trigonal TaWGe (space group P31m) by GAM → electronic DOS in a window of about ±0.4 eV centered on the Fermi energy 0.384 states/eV per atom
monoclinic MgRh<sub>3</sub>B (space group C2), Cu incorporated on the Mg sublattice (CuMg), 1 out of 6 by optB86b-vdW → electronic DOS in a window of about ±0.4 eV centered on the Fermi energy 0.677 states/eV per atom
NbSiSe (space group P4/nmm), neutral Se vacancy, 48-atom cell by r2SCAN+D3(BJ) → electronic DOS in a window of about ±0.4 eV centered on the Fermi energy 0.407 states/eV per atom
tetragonal CoPt<sub>9</sub>Sn<sub>2</sub> (space group P4/mmm), neutral Co antisite on the Sn site (CoSn), 24-atom simulation cell by r²SCAN (remark: not the ground state) → electronic DOS in a window of about ±0.4 eV centered on the Fermi energy 0.661 states/eV per atom, spin polarization near the Fermi level -10.06 %, highest spin moment of any atom 2.461 μB
cubic VRh<sub>3</sub> (space group Pm-3m) by HSE12s → electronic DOS in a window of about ±0.4 eV centered on the Fermi energy 0.423 states/eV per atom
orthorhombic Pd<sub>5</sub>Cu<sub>2</sub>Sb (space group Fmmm), neutral Sb antisite on the Pd site (SbPd) (site 2 of 3), 32-atom simulation cell by r²SCAN → electronic DOS in a window of about ±0.4 eV centered on the Fermi energy 0.430 states/eV per atom
tetragonal Hf<sub>2</sub>ZrRh (space group P4/mmm) by HSEsol → electronic DOS in a window of about ±0.4 eV centered on the Fermi energy 0.768 states/eV per atom
triclinic Ca<sub>3</sub>NiGa<sub>3</sub> (space group P-1), Fe incorporated on the Ni sublattice (FeNi), 1 out of 4 by BLYP → electronic DOS in a window of about ±0.4 eV centered on the Fermi energy 0.701 states/eV per atom, spin polarization near the Fermi level -4.35 %, cell spin magnetic moment 1.361 μB, highest spin moment of any atom 1.769 μB
rhombohedral Li<sub>2</sub>MgCoN<sub>2</sub> (space group R3m) by SOGGA (remark: not the ground state) → electronic DOS in a window of about ±0.4 eV centered on the Fermi energy 0.442 states/eV per atom, spin polarization near the Fermi level -22.02 %, highest spin moment of any atom 1.730 μB
rhombohedral MoV<sub>4</sub>SSe<sub>9</sub> (space group R3m), neutral vacancy on the Se sublattice (v<sub>Se</sub>) (site 3 of 9), 45-atom simulation cell by rMS-RPBEl → electronic DOS in a window of about ±0.4 eV centered on the Fermi energy 0.220 states/eV per atom, spin polarization near the Fermi level 1.31 %, cell spin magnetic moment 13.95 μB, highest spin moment of any atom 1.804 μB
monoclinic Ba<sub>2</sub>InTe<sub>4</sub> (space group P2<sub>1</sub>/m), Y incorporated on the Ba sublattice (YBa) (11-fold site), 1 out of 8 by GGA-PBEsol (remark: doubtful) → electronic DOS in a window of about ±0.4 eV centered on the Fermi energy 0.133 states/eV per atom
orthorhombic Mo<sub>2</sub>Al<sub>2</sub>B<sub>7</sub>C (space group Fmm2), short dopant–dopant distance by GGA-PBEsol → electronic DOS in a window of about ±0.4 eV centered on the Fermi energy 0.280 states/eV per atom, pair interaction energy (negative = attractive) 0.566 eV
trigonal RhCu<sub>3</sub>Al<sub>6</sub> (space group P3m1), Sn incorporated on the Al sublattice (SnAl) (site 1 of 6), 1 out of 18 by LDA → electronic DOS in a window of about ±0.4 eV centered on the Fermi energy 0.224 states/eV per atom
tetragonal CoPd<sub>3</sub> (space group P4/mmm), Zn incorporated on the Pd sublattice (ZnPd) (next to 12 Pd), 1 out of 24 by HSE12s → electronic DOS in a window of about ±0.4 eV centered on the Fermi energy 0.301 states/eV per atom, spin polarization near the Fermi level -27.40 %, highest spin moment of any atom 2.596 μB
2H-niobium(IV) selenide, neutral vacancy on the Nb sublattice (VNb), 24-atom simulation cell by SCAN → electronic DOS in a window of about ±0.4 eV centered on the Fermi energy 0.573 states/eV per atom
Au (space group C2/m), (110) surface, 9.9 Å film by HSE06 → electronic DOS in a window of about ±0.4 eV centered on the Fermi energy 0.270 states/eV per atom